Simulation summary

the RPA on formation and cohesion (on r²SCAN's orbitals) predicts that CaPt4Ge2 (P42/mnm, no. 136) has an E_coh (RPA) of 5.18 eV per atom and a formation energy in the random phase approximation of -0.67 eV per atom.

r²SCAN gives Ti2MoTl (P4/mmm, no. 123) (remark: the magnetic order is undecided) a total magnetic moment per atom of 0.0 μB/atom.

r²SCAN gives Co2CuGe2 (Pmma, no. 51) an atomic volume of 13 Å^3/atom.

r²SCAN+rVV10 gives Pb4Ti2Sb2O13 (P1) a modulus of elasticity in shear of 78 GPa and a Young's modulus E of 196 GPa.

r²SCAN+U predicts that Cu3(AsO4)2 (copper(II) orthoarsenate) (P-1, no. 2) has a mass per unit volume of 5.08 g/cm³ and an energy above the convex hull of competing phases of -18 meV per atom. Experiment gives Cu3(AsO4)2 (lammerite, P21/c) a density of 5.263 g/cm³ (X-ray density from cell).

r²SCAN predicts that Ba2CaWO6 (I4/m) has a total magnetic moment per atom of 0.0 μB/atom.

r²SCAN gives Ba2LaReO6 (Fm-3m) (remark: the magnetic order is undecided) a maximum local magnetic moment of 0.90 Bohr magnetons, a magnetisation μ_0M of 0.15 T, an absolute spin polarisation at the Fermi level of 100 % and an E(lowest non-FM order) − E(FM) of 4 meV per magnetic atom.

r²SCAN+rVV10 predicts that the (012) surface of Rb2Sb4S7 (P-1) (remark: perhaps lowered by a distortion) has a surface formation energy of 0.3 J/m^2.

r²SCAN predicts that Ca3AsN (Pm-3m, no. 221) has a formation enthalpy of -1.3 eV per atom.

r²SCAN gives Mn2Si (P63/mmc) an atomic volume of 13 Å^3/atom.

r²SCAN+rVV10 gives AcSb (Fm-3m, no. 225) a mass per unit volume of 7.46 g/cm³, an energy above the convex hull of competing phases of -331 meV per atom and an energy of cohesion of 4.82 eV per atom.

r²SCAN+rVV10 gives Bi2SiO5 (Cmc21) a formation enthalpy of -2.0 eV per atom.

r²SCAN gives LaFeCo (Imma) a maximum local magnetic moment of 2.73 Bohr magnetons, a magnetisation μ_0M of 0.68 T, an absolute spin polarisation at the Fermi level of 49 % and an E(lowest non-FM order) − E(FM) of 9 meV per magnetic atom.

G0W0 with the Bethe-Salpeter equation (from r²SCAN) predicts that Rb3Li2I5 (Imm2, no. 44) has a calculated G0W0+BSE optical gap of 5.51 eV, a G0W0-BSE energy of the first direct exciton of 5.51 eV and a calculated exciton binding energy E_b accounted for in the optical band gap of 0.42 eV.

r²SCAN predicts that Ta5GeB2 (I4/mcm) has an atomic volume of 14 Å^3/atom.

r²SCAN gives CoRh (P4/mmm, no. 123) an atomic volume of 13 Å^3/atom.